Simulation summary

Task: estimate the TASK result for V_O near the SiO2/Si3N4 interface (2.7 Å from interface 1 in a-SiO2, coordinated by 2 Si) (remark: one site in one model; shallow levels aren't counted).
Answer: q(EF = E_VBM), a-Si3N4 2 e and q at EF = E_CBM of amorphous Si3N4 -1 e